crystal; space group; system; functional; remark; result
4H-SiC; P63mc; As on Si's site next to P on C's site, on the hexagonal site of C and the quasi-cubic site of Si, net spin 1 μB at charge +1 and 0 μB at charge 0; r²SCAN; "one charge is never the lowest (negative U); the same atoms are lower as another defect; such values missed their lab check"; emission FWHM at 0 K for hole capture in charge state 0 0.40 eV
monoclinic hafnium dioxide; -; tantalum-hydrogen pair (Ta(Hf)–H(i)), net spin 1 μB at charge -1 and 2 μB at charge -2, in a metastable form at charge -1; HSE; "the pair isn't bound at some charges; the host also self-traps holes; such values missed their lab check"; emission FWHM at 0 K for hole capture in charge state -2 0.51 eV
α-aluminium oxide; R-3c; platinum-for-aluminum substitution (Pt(Al)), net spin 0 μB at charge +1 and 1 μB at charge 0; HSE; such values missed their lab check; "0 K emission peak width (FWHM) for capture of a CBM electron by the +1 charge state 0.84 eV; emission FWHM at 0 K for hole capture in charge state 0 0.77 eV"
baddeleyite (zirconium oxide); -; antimony-for-zirconium substitution (Sb(Zr)), net spin 1 μB at charge 0 and 0 μB at charge -1; DD-r2SCAN; "one charge is never the lowest (negative U); the host also self-traps holes; such values missed their lab check"; emission FWHM at 0 K for hole capture in charge state -1 0.53 eV